First-principles data

At the r2SCAN+rVV10 level, rhombohedral AgS₈Sn₃Tl₂ in R3m shows an electronic density of states N(EF) with SO coupling of 0.28 per eV per atom.
At the DFT-r2SCAN level, orthorhombic Ag₆Sn₆Sr in Immm shows an electronic density of states N(EF) with SO coupling of 0.32 per eV per atom.
At the DFT-r2SCAN level, hexagonal CNbScSn in P6₃mc shows an electronic density of states N(EF) with SO coupling of 0.41 per eV per atom.
According to DFT-r2SCAN, hexagonal GeTaV in P6̄2m has an electronic density of states N(EF) with SO coupling of 0.21 per eV per atom.
According to DFT-r2SCAN, tetragonal AuIn₂La₃ in P4/mmm has an electronic density of states N(EF) with SO coupling of 0.79 per eV per atom.
According to DFT-r2SCAN, Sc4IrPt2 in R-3m has an electronic density of states N(EF) with SO coupling of 0.35 per eV per atom and an E_coh (SOC) of 5.83 eV per atom.
According to DFT-r2SCAN, hexagonal Mg₃PtSi₂Y₃ in P6̄2m has an electronic density of states N(EF) with SO coupling of 0.31 per eV per atom and an E_coh (SOC) of 4.37 eV per atom.
At the DFT-r2SCAN level, cubic Au₇Mn in Fm3̄m shows an electronic density of states N(EF) with SO coupling of 0.36 per eV per atom.
According to DFT-r2SCAN, orthorhombic InPd₂Sn₂ in Pmmn has an electronic density of states N(EF) with SO coupling of 0.31 per eV per atom.
At the DFT-r2SCAN level, orthorhombic Au₅La₃ in Fdd2 shows an electronic density of states N(EF) with SO coupling of 0.65 per eV per atom.
At the DFT-r2SCAN level, monoclinic IrSi₂Zr₂ in C2/m shows an electronic density of states N(EF) with SO coupling of 0.45 per eV per atom and an E_coh (SOC) of 6.44 eV per atom.
According to r2SCAN+rVV10, monoclinic As₆SiSn₄ in Cc has an electronic density of states N(EF) with SO coupling of 0.06 per eV per atom.
At the DFT-r2SCAN level, GdIrH3 in Cmcm shows an electronic density of states N(EF) with SO coupling of 0.08 per eV per atom.
According to DFT-r2SCAN, PdPtCuSb in F-43m has an electronic density of states N(EF) with SO coupling of 0.43 per eV per atom.
According to DFT-r2SCAN, Sr2Rh4Ge3Sb in P-4m2 has an electronic density of states N(EF) with SO coupling of 0.48 per eV per atom.
According to DFT-r2SCAN, Sc3Te2 in Pnma has an electronic density of states N(EF) with SO coupling of 0.42 per eV per atom.
At the DFT-r2SCAN level, hexagonal CaIn₂LaPt₄ in P6̄m2 shows an electronic density of states N(EF) with SO coupling of 0.40 per eV per atom.
According to DFT-r2SCAN, tetragonal AuNi₂Ta₂ in P4/mbm has an electronic density of states N(EF) with SO coupling of 0.83 per eV per atom.
At the r2SCAN+rVV10 level, monoclinic AsP₂Te₃Y₆ in C2/m shows an electronic density of states N(EF) with SO coupling of 0.38 per eV per atom.
At the r2SCAN+rVV10 level, rhombohedral Cs₃Pu₃S₈Sn in R3̄m shows an electronic density of states N(EF) with SO coupling of 0.57 per eV per atom.
At the r2SCAN+rVV10 level, La8IrAs3Te4 in R-3m shows an electronic density of states N(EF) with SO coupling of 0.53 per eV per atom.
At the DFT-r2SCAN level, tetragonal AuMgZr₂ in P4mm shows an electronic density of states N(EF) with SO coupling of 0.39 per eV per atom.
At the r2SCAN+rVV10 level, monoclinic Bi₂La₆SiTe₃ in C2/m shows an electronic density of states N(EF) with SO coupling of 0.39 per eV per atom.
At the DFT-r2SCAN level, monoclinic Ga₂Pt₂Sc in P2₁/m shows an electronic density of states N(EF) with SO coupling of 0.31 per eV per atom.
At the DFT-r2SCAN level, tetragonal NiPd₉Sn₂ in P4/mmm shows an electronic density of states N(EF) with SO coupling of 0.68 per eV per atom.
At the DFT-r2SCAN level, orthorhombic Cu₂PtZn₈ in Imm2 shows an electronic density of states N(EF) with SO coupling of 0.25 per eV per atom and an E_coh (SOC) of 2.40 eV per atom.
At the DFT-r2SCAN level, trigonal Ag₇AlAu₃ in P3m1 shows an electronic density of states N(EF) with SO coupling of 0.31 per eV per atom.
At the DFT-r2SCAN level, tetragonal CIrMgNi₂ in P4/mmm shows an electronic density of states N(EF) with SO coupling of 0.33 per eV per atom and an E_coh (SOC) of 5.09 eV per atom.
According to DFT-r2SCAN, rhombohedral Ag₃Sc₃Se₈Sn in R3̄m has an electronic density of states N(EF) with SO coupling of 0.03 per eV per atom.
At the DFT-r2SCAN level, TiTaMn2 in Fm-3m shows an electronic density of states N(EF) with SO coupling of 0.49 per eV per atom and an E_coh (SOC) of 4.79 eV per atom.
According to r2SCAN+rVV10, Cu2InSnSe4 in I-42m has an electronic density of states N(EF) with SO coupling of 0.39 per eV per atom.
According to DFT-r2SCAN, CeRhPb in P-62m has an electronic density of states N(EF) with SO coupling of 1.70 per eV per atom.